Within r2SCAN+rVV10, monoclinic Na2YAcS4 [P2/m, No. 10] is found to have an energy separation ΔE to the next valence band of 0.00 eV. hexagonal Sc6MgSb2 [P-62m, No. 189] was studied in r2SCAN, where its Sb quadrupolar coupling constant CQ (absolute value) equals 29.0 MHz and its highest-frequency Sb NQR line equals 8.69 MHz. Within r2SCAN+rVV10, monoclinic C12H7N2O7Pr [Cc, No. 9] is found to have an energy separation ΔE to the next valence band of 0.00 eV. Within r2SCAN, tetragonal VNi12Ga3 [P4/mmm, No. 123] is found to have a density of states at the Fermi level of 0.53 per eV per atom. ScMg4Rh5 [P4/mmm] was studied in r2SCAN, where its plasma energy ħω_p equals 6.07 eV, its rms band velocity at the Fermi level equals 7.11 ×10⁵ m/s, its ρ0λ product equals 9.86 ×10⁻¹⁶ Ω m², its smallest intraband plasma frequency equals 5.29 eV, its largest principal plasma frequency equals 6.43 eV and its resistivity scaling figure of merit ρλ for the best axis equals 8.58 ×10⁻¹⁶ Ω m². Within r2SCAN, rhombohedral NiMnTe6 [R-3, No. 148] is found to have an average Ni Bader charge of 0.09 e, an average Mn Bader charge of 0.81 e and an average Te Bader charge of -0.15 e. orthorhombic RhIr3 [Cmmm, No. 65] was studied in r2SCAN, where its volume-specific absorption cross-section σ_abs/V of a small sphere in H₂O (400–700 nm) equals 6.7 μm²/μm³ and its volume-specific absorption cross-section σ_abs/V of a small sphere in H₂O (700–1350 nm) equals 1.8 μm²/μm³. Within r2SCAN+rVV10, rhombohedral KDyS2 [R-3m, No. 166] is found to have a S quadrupolar coupling constant CQ (absolute value) of 0.081 MHz and a highest-frequency S NQR line of 0.041 MHz.